Calculated properties

MnCu3 in Pm-3m was studied in r2SCAN (remark: not the ground state), where its volume equals 12 Å³ per atom.

Ti2Rh4Ni2B in I4/mmm was studied in MACE-MPA-0 (machine-learned potential), where its elastic constant C44 equals 76.84 GPa, its Poisson's ratio (Hill average) equals 0.326, its longitudinal speed of sound in a polycrystal equals 6.226 km/s, its transverse speed of sound in a polycrystal equals 3.166 km/s and its elastic Debye temperature equals 449.5 K.